First-principles data

* Si(CH3)(OC(CH3)(CHC(CH3)(O))) on a (0001)-oriented ruthenium surface: RPBE//rev-vdW-DF2 (remark: the same calculation in rev-vdW-DF2 missed its lab check) reaction energy of formation from gaseous CH4, SiH4, H2O and H2 5.45 eV